DFT results

Calculations on aqueous Ge-Si scission with F⁻ as the etching species (GeH(GeH3)2-SiH3 cluster for SiGe) (3 further explicit waters, etchant at 1 mol/L, an alternative to the lowest path found, direct path with no adduct) with LC-ωPBE-D3(BJ)/SMD//B3LYP-D4 (remark: this method missed its lab check; rough, as a constrained structure stands in for a saddle; ωB97M-V's barriers for Ge and SiGe are far above those from measured etch rates) yield a largest free energy barrier at 25 °C measured from the reactants or any preceding minimum of 197.2 kJ/mol.

With ωB97M-V/SMD//B3LYP-D4, we obtain for OH⁻ attack on a Ge(SiH3)2(OH)-SiH3 cluster representing SiGe with Ge–Si bond rupture in aqueous medium (3 further explicit waters, etchant at 1 mol/L, direct path with no adduct) (remark: this method missed its lab check; ωB97M-V's barriers for Ge and SiGe are far above those from measured etch rates) a largest free energy barrier at 25 °C measured from the reactants or any preceding minimum of 87.4 kJ/mol, a common logarithm of the transition-state theory (TST) rate per bond per second in 1 molar etchant at 25 °C of -2.5 and a log k2 (Eyring, per bond, k2 in M⁻¹ s⁻¹, 25 °C, infinite dilution) of -2.5.

Calculations on the oxidation of the silicon model compound SiH2(SiH3)–H at the Si–H bond with HO2⁻ in water (3 further explicit waters, etchant at 1 mol/L, multistep oxidation) with ωB97M-V/C-PCM//B3LYP-D4 (remark: this method missed its lab check) yield a largest free energy barrier at 25 °C measured from the reactants or any preceding minimum of 77.7 kJ/mol and a common logarithm of the transition-state theory (TST) rate per bond per second in 1 molar etchant at 25 °C of -0.8.

Calculations on the aqueous cleavage of the Si-O bond of Si(OSiH3)2(SiH3)-OSiH3 (a cluster model of silicon's native oxide) by HF with H3O⁺ (3 further explicit waters, etchant at 1 mol/L, its parts already together, associative path) with PBE0-D3(BJ)/SMD//B3LYP-D4 (remark: this method missed its lab check) yield a largest free energy barrier at 25 °C measured from the reactants or any preceding minimum of 68.6 kJ/mol and a decadic logarithm of the Eyring–Polanyi rate per bond in s⁻¹ at 25 °C with the pre-formed etchant complex at 1 mol dm⁻³ of 0.8.

Calculations on the reaction of the silicon oxynitride model cluster Si(NH2)(OH)2-OSiH3 with HF and H3O⁺ in water to break the Si–O bond (3 further explicit waters, etchant at 1 mol/L, its parts already together, an alternative to the lowest path found, associative path) with r2SCAN-D4/SMD//B3LYP-D4 (remark: this method missed its lab check) yield a largest free energy barrier at 25 °C measured from the reactants or any preceding minimum of 57.0 kJ/mol.

Calculations on Ga–As bond cleavage in Ga(OH)2(H2O)-AsH2 (a cluster model of GaAs) by H3PO4 in aqueous solution (3 further explicit waters, etchant at 1 mol/L, a path on which the metal first binds the new group) with ωB97M-V/SMD//B3LYP-D4 (remark: this method missed its lab check; the metal has fewer neighbors than in many solids, so may react far more easily than its film; the metal may hold too few waters; ωB97M-V's barriers on metals are below measured ones) yield a largest free energy barrier at 25 °C measured from the reactants or any preceding minimum of 73.0 kJ/mol and a common logarithm of the transition-state theory (TST) rate per bond per second in 1 molar etchant at 25 °C of 0.0.

With LC-ωPBE-D3(BJ)/SMD//B3LYP-D4, we obtain for the aqueous cleavage of the Ge-H bond of GeH(GeH3)2-H (a cluster model of germanium) by water (no further explicit waters, etchant at 1 mol/L, direct path with no adduct) (remark: this method missed its lab check; ωB97M-V's barriers for Ge and SiGe are far above those from measured etch rates) a largest free energy barrier at 25 °C measured from the reactants or any preceding minimum of 222.2 kJ/mol and a log10 of the reaction rate per bond in 1/s from the Eyring equation for pure water at 25 °C of -26.1.

Calculations on the aqueous scission of the silicon–oxygen bond in Si(OH)3-OSiF3 (a molecular model for SiO2) by HF in the presence of H3O⁺ (3 further explicit waters, etchant at 1 mol/L, its parts already together, associative path) with PBE0-D3(BJ)/SMD//B3LYP-D4 (remark: this method missed its lab check) yield a largest free energy barrier at 25 °C measured from the reactants or any preceding minimum of 50.2 kJ/mol and a decadic logarithm of the Eyring–Polanyi rate per bond in s⁻¹ at 25 °C with the pre-formed etchant complex at 1 mol dm⁻³ of 4.0.

With ωB97M-V/C-PCM//B3LYP-D4, we obtain for the HF-induced splitting of the Si–N bond in a water-solvated silicon nitride cluster (Si(NH2)F2-N(SiH3)2) (3 further explicit waters, etchant at 1 mol/L, an alternative to the lowest path found, associative path) (remark: this method missed its lab check; ωB97M-V's Si-N barriers are far below those from measured etch rates) a largest free energy barrier at 25 °C measured from the reactants or any preceding minimum of 39.2 kJ/mol.

With r2SCAN-D4/SMD//B3LYP-D4, we obtain for the aqueous cleavage of the Ge-H bond of GeH(GeH3)2-H (a cluster model of germanium) by water (helped by ethylenediamine) (3 further explicit waters, etchant at 1 mol/L, an alternative to the lowest path found, direct path with no adduct) (remark: this method missed its lab check; ωB97M-V's barriers for Ge and SiGe are far above those from measured etch rates) a largest free energy barrier at 25 °C measured from the reactants or any preceding minimum of 140.7 kJ/mol.

Calculations on the aqueous cleavage of the Si-F bond of Si(OSiH3)3-F (a cluster model of fluorinated SiO2) by acid hydrolysis with H3O⁺ (3 further explicit waters, etchant at 1 mol/L, associative path) with r2SCAN-D4/SMD//B3LYP-D4 (remark: this method missed its lab check; probably too high, as the hydronium must stay beside the bond) yield a largest free energy barrier at 25 °C measured from the reactants or any preceding minimum of 103.1 kJ/mol and a common logarithm of the transition-state theory (TST) rate per bond per second in 1 molar etchant at 25 °C of -5.3.

With ωB97M-V/SMD//B3LYP-D4, we obtain for aqueous Si-O scission with F⁻ as the etching species (Si(OSiH3)2(OH)-OH cluster for SiO2) (3 further explicit waters, etchant at 1 mol/L, associative path) (remark: this method missed its lab check) a largest free energy barrier at 25 °C measured from the reactants or any preceding minimum of 87.6 kJ/mol, a common logarithm of the transition-state theory (TST) rate per bond per second in 1 molar etchant at 25 °C of -2.6 and a log k2 (Eyring, per bond, k2 in M⁻¹ s⁻¹, 25 °C, infinite dilution) of -2.6.

Calculations on the aqueous cleavage of the Si-O bond of SiF2-O in the ring SiF2O(SiH2O)2 (a cluster model of strained SiO2) by water (3 further explicit waters, in pure water, an alternative to the lowest path found, associative path) with LC-ωPBE-D3(BJ)/SMD//B3LYP-D4 (remark: this method missed its lab check) yield a largest free energy barrier at 25 °C measured from the reactants or any preceding minimum of 38.6 kJ/mol.

Calculations on the aqueous cleavage of the Si-Ge bond of SiH2(OH)-Ge(SiH3)3 (a cluster model of SiGe) by HF (3 further explicit waters, etchant at 1 mol/L, an alternative to the lowest path found, associative path) with LC-ωPBE-D3(BJ)/SMD//B3LYP-D4 (remark: this method missed its lab check; the vibrations don't confirm a saddle; ωB97M-V's barriers for Ge and SiGe are far above those from measured etch rates) yield a largest free energy barrier at 25 °C measured from the reactants or any preceding minimum of 65.5 kJ/mol.

Calculations on silicon nitride Si-N scission by OH⁻ with N(CH3)4⁺ (aqueous, cluster model Si(NHSiH3)2(OH)-NHSiH3) (3 further explicit waters, etchant at 1 mol/L, its parts already together, an alternative to the lowest path found, associative path) with ωB97M-V/C-PCM//B3LYP-D4 (remark: this method missed its lab check; ωB97M-V's Si-N barriers are far below those from measured etch rates) yield a largest free energy barrier at 25 °C measured from the reactants or any preceding minimum of 65.3 kJ/mol.

Calculations on Si-N bond breaking in silicon nitride (modeled by the cluster SiF3-NHSiH3) by H2O with assistance from F⁻ in aqueous solution (3 further explicit waters, etchant at 1 mol/L, an alternative to the lowest path found, associative path) with PBE0-D3(BJ)/SMD//B3LYP-D4 (remark: this method missed its lab check; ωB97M-V's Si-N barriers are far below those from measured etch rates) yield a largest free energy barrier at 25 °C measured from the reactants or any preceding minimum of 27.0 kJ/mol.